{"compound": "Cr2TaNbSe8", "space_group": "Pm", "method": "rev-vdW-DF2", "density [g/cm³]": 6.486, "mean distance to the closest neighbouring atom [Å]": 2.516, "a [Å]": 5.945, "b-axis length [Å]": 3.483, "unit cell dimension c [Å]": 12.48, "conventional unit cell angle β [°]": 90.07}
{"compound": "Co4NiPt3B4", "space_group": "Amm2", "method": "PBEsol", "density [g/cm³]": 12.84, "mean distance to the closest neighbouring atom [Å]": 2.118, "a [Å]": 4.562, "b-axis length [Å]": 7.204, "unit cell dimension c [Å]": 7.262, "Ni–neighbour distance averaged over the 15 closest atoms [Å]": 2.547}
{"compound": "WTiSe4", "space_group": "Pmma", "method": "r²SCAN+D3(BJ)", "density [g/cm³]": 7.141, "mean distance to the closest neighbouring atom [Å]": 2.532, "a [Å]": 12.85, "b-axis length [Å]": 3.355, "unit cell dimension c [Å]": 5.906, "Ti–neighbour distance averaged over the 6 closest atoms [Å]": 2.561}
{"compound": "InGaAl2S6", "space_group": "R3", "method": "PBEsol", "density [g/cm³]": 3.890, "mean distance to the closest neighbouring atom [Å]": 2.401, "a [Å]": 6.184, "unit cell dimension c [Å]": 16.66, "Ga–neighbour distance averaged over the 6 closest atoms [Å]": 2.456, "In–neighbour distance averaged over the 6 closest atoms [Å]": 2.603}
{"compound": "In2Ga2AlAs3P2", "space_group": "Cm", "method": "PBEsol", "density [g/cm³]": 4.793, "mean distance to the closest neighbouring atom [Å]": 2.434, "a [Å]": 13.47, "b-axis length [Å]": 4.050, "unit cell dimension c [Å]": 9.966, "conventional unit cell angle β [°]": 119.6}
{"compound": "Ge4S5Se3", "space_group": "Cm", "method": "PBEsol", "density [g/cm³]": 4.708, "mean distance to the closest neighbouring atom [Å]": 2.442, "a [Å]": 11.99, "b-axis length [Å]": 7.156, "unit cell dimension c [Å]": 6.812, "conventional unit cell angle β [°]": 123.9}
{"compound": "TiCoSi", "space_group": "P-62m", "method": "PBE", "density [g/cm³]": 5.757, "mean distance to the closest neighbouring atom [Å]": 2.415, "a [Å]": 6.024, "unit cell dimension c [Å]": 3.714, "Si–neighbour distance averaged over the 9 closest atoms [Å]": 2.478}
{"compound": "Sn3Si5Ge4", "space_group": "P31m", "method": "r2SCAN", "density [g/cm³]": 4.457, "mean distance to the closest neighbouring atom [Å]": 2.470, "a [Å]": 7.071, "unit cell dimension c [Å]": 6.772, "Ge–neighbour distance averaged over the 4 closest atoms [Å]": 2.486, "Si–neighbour distance averaged over the 4 closest atoms [Å]": 2.508}
{"compound": "Hg2PbSn", "space_group": "Cmmm", "method": "PBEsol", "density [g/cm³]": 11.62, "mean distance to the closest neighbouring atom [Å]": 3.156, "a [Å]": 3.381, "b-axis length [Å]": 5.702, "unit cell dimension c [Å]": 10.78, "Pb–neighbour distance averaged over the 12 closest atoms [Å]": 3.406}
{"compound": "Ba2SrHg3", "space_group": "P-3m1", "method": "PBEsol", "remark": "doubtful", "density [g/cm³]": 8.116}
{"compound": "Na3InCo2O6", "space_group": "C2/m", "method": "PBEsol", "density [g/cm³]": 5.313, "mean distance to the closest neighbouring atom [Å]": 2.050, "a [Å]": 5.207, "b-axis length [Å]": 9.027, "unit cell dimension c [Å]": 5.569, "conventional unit cell angle β [°]": 108.3}
{"compound": "Na4AgAu3Te2Se2", "space_group": "Fmm2", "method": "PBEsol", "density [g/cm³]": 7.303, "mean distance to the closest neighbouring atom [Å]": 2.881, "a [Å]": 8.674, "b-axis length [Å]": 8.681, "unit cell dimension c [Å]": 14.54, "Ag–neighbour distance averaged over the 12 closest atoms [Å]": 3.042}
{"compound": "TiSn3O8", "space_group": "P3m1", "method": "PBEsol", "density [g/cm³]": 2.666, "mean distance to the closest neighbouring atom [Å]": 1.862, "a [Å]": 6.167, "unit cell dimension c [Å]": 10.06, "Sn–neighbour distance averaged over the 4 closest atoms [Å]": 1.917}
{"compound": "Lu3InAl4O12", "space_group": "R3", "method": "r2SCAN", "density [g/cm³]": 7.754, "mean distance to the closest neighbouring atom [Å]": 1.937, "a [Å]": 5.204, "unit cell dimension c [Å]": 25.74, "Lu–neighbour distance averaged over the 6 closest atoms [Å]": 2.290, "In–neighbour distance averaged over the 6 closest atoms [Å]": 2.238}
{"compound": "Pt3Au", "space_group": "Pm-3m", "method": "PBE", "density [g/cm³]": 20.12, "mean distance to the closest neighbouring atom [Å]": 2.836, "a [Å]": 4.011, "Au–neighbour distance averaged over the 12 closest atoms [Å]": 2.836, "Pt–neighbour distance averaged over the 12 closest atoms [Å]": 2.836}
{"compound": "K2Mg2SbAs", "space_group": "Imma", "method": "PBEsol", "density [g/cm³]": 3.084, "mean distance to the closest neighbouring atom [Å]": 3.011, "a [Å]": 6.573, "b-axis length [Å]": 6.616, "unit cell dimension c [Å]": 16.02, "As–neighbour distance averaged over the 4 closest atoms [Å]": 2.721}
{"compound": "Mn2ZrSnO6", "space_group": "R3", "method": "PBE", "remark": "not the ground state", "density [g/cm³]": 5.615, "mean distance to the closest neighbouring atom [Å]": 2.077, "a [Å]": 5.431, "unit cell dimension c [Å]": 14.44, "Zr–neighbour distance averaged over the 6 closest atoms [Å]": 2.124, "Sn–neighbour distance averaged over the 6 closest atoms [Å]": 2.104}
{"compound": "HfZr7O16", "space_group": "P1", "method": "PBEsol", "density [g/cm³]": 6.391, "mean distance to the closest neighbouring atom [Å]": 2.099, "a [Å]": 5.187, "b-axis length [Å]": 5.290, "unit cell dimension c [Å]": 10.16, "Hf–neighbour distance averaged over the 7 closest atoms [Å]": 2.134}
{"compound": "Pd6Pt2GeSi7", "space_group": "Pm", "method": "PBEsol", "density [g/cm³]": 9.109, "mean distance to the closest neighbouring atom [Å]": 2.434, "a [Å]": 5.584, "b-axis length [Å]": 6.998, "unit cell dimension c [Å]": 6.055, "conventional unit cell angle β [°]": 90.02}
{"compound": "Al5InN6", "space_group": "P31m", "method": "PBE", "density [g/cm³]": 4.048, "mean distance to the closest neighbouring atom [Å]": 1.920, "a [Å]": 5.542, "unit cell dimension c [Å]": 5.148, "In–neighbour distance averaged over the 4 closest atoms [Å]": 2.160, "Al–neighbour distance averaged over the 4 closest atoms [Å]": 1.914}
{"compound": "Zr2Mo3WN6", "space_group": "Cm", "method": "r2SCAN", "density [g/cm³]": 9.459, "mean distance to the closest neighbouring atom [Å]": 2.178, "a [Å]": 15.11, "b-axis length [Å]": 2.965, "unit cell dimension c [Å]": 5.785, "conventional unit cell angle β [°]": 90.21}
{"compound": "Cd4Zn2Te5S", "space_group": "P1", "method": "PBEsol", "density [g/cm³]": 5.743, "mean distance to the closest neighbouring atom [Å]": 2.593, "a [Å]": 6.212, "b-axis length [Å]": 7.563, "unit cell dimension c [Å]": 8.839, "Te–neighbour distance averaged over the 4 closest atoms [Å]": 2.751}
{"compound": "Si2GeO6", "space_group": "C222", "method": "LDA", "density [g/cm³]": 2.879, "mean distance to the closest neighbouring atom [Å]": 1.621, "a [Å]": 5.111, "b-axis length [Å]": 8.984, "unit cell dimension c [Å]": 5.647, "Si–neighbour distance averaged over the 4 closest atoms [Å]": 1.609}
{"compound": "K2NaSbS4", "space_group": "I-42m", "method": "r2SCAN", "density [g/cm³]": 2.713, "mean distance to the closest neighbouring atom [Å]": 2.631, "a [Å]": 7.775, "unit cell dimension c [Å]": 7.113, "Na–neighbour distance averaged over the 4 closest atoms [Å]": 2.846, "K–neighbour distance averaged over the 4 closest atoms [Å]": 3.213}
{"compound": "CuMg2GaS4", "space_group": "I-42m", "method": "PBEsol", "density [g/cm³]": 3.167, "mean distance to the closest neighbouring atom [Å]": 2.329, "a [Å]": 5.457, "unit cell dimension c [Å]": 10.92, "Mg–neighbour distance averaged over the 4 closest atoms [Å]": 2.428}
{"compound": "Cd8SeSTe6", "space_group": "Cm", "method": "PBEsol", "density [g/cm³]": 5.746, "mean distance to the closest neighbouring atom [Å]": 2.688, "a [Å]": 14.70, "b-axis length [Å]": 8.978, "unit cell dimension c [Å]": 10.70, "conventional unit cell angle β [°]": 133.4}
{"compound": "PdCo6AgIn4", "space_group": "Pmm2", "method": "PBE", "density [g/cm³]": 8.277, "mean distance to the closest neighbouring atom [Å]": 2.561, "a [Å]": 4.539, "b-axis length [Å]": 5.120, "unit cell dimension c [Å]": 8.867, "Co–neighbour distance averaged over the 10 closest atoms [Å]": 2.621}
{"compound": "ScGa3O6", "space_group": "R3", "method": "PBE", "density [g/cm³]": 5.496, "mean distance to the closest neighbouring atom [Å]": 1.967, "a [Å]": 5.142, "unit cell dimension c [Å]": 13.86, "Sc–neighbour distance averaged over the 6 closest atoms [Å]": 2.129, "Ga–neighbour distance averaged over the 6 closest atoms [Å]": 2.041}
{"compound": "SiGe3N4O2", "space_group": "P1", "method": "PBEsol", "density [g/cm³]": 4.153, "mean distance to the closest neighbouring atom [Å]": 1.735, "a [Å]": 5.058, "b-axis length [Å]": 5.431, "unit cell dimension c [Å]": 5.437, "Ge–neighbour distance averaged over the 4 closest atoms [Å]": 1.814}
{"compound": "NaLiN2O6", "space_group": "R-3", "method": "PBE", "density [g/cm³]": 2.234, "mean distance to the closest neighbouring atom [Å]": 1.476, "a [Å]": 4.938, "unit cell dimension c [Å]": 16.25, "Na–neighbour distance averaged over the 6 closest atoms [Å]": 2.448, "Li–neighbour distance averaged over the 6 closest atoms [Å]": 2.172}
{"compound": "ZrTi3SO7", "space_group": "Cm", "method": "PBEsol", "density [g/cm³]": 4.032, "mean distance to the closest neighbouring atom [Å]": 1.918, "a [Å]": 10.65, "b-axis length [Å]": 3.986, "unit cell dimension c [Å]": 7.952, "conventional unit cell angle β [°]": 112.5}
{"compound": "tetragonal NaTaO3", "space_group": "P4/mbm", "method": "PBEsol", "density [g/cm³]": 7.012, "mean distance to the closest neighbouring atom [Å]": 2.086, "a [Å]": 5.491, "unit cell dimension c [Å]": 3.958, "Ta–neighbour distance averaged over the 6 closest atoms [Å]": 1.980, "experiment": "a = 5.508, c = 3.882 Å (tetragonal perovskite, powder, sol-gel, 50 nm crystallites, X-ray diffraction); NaTaO3 (Pnma): density = 7.127 g/cm³ (single crystal)"}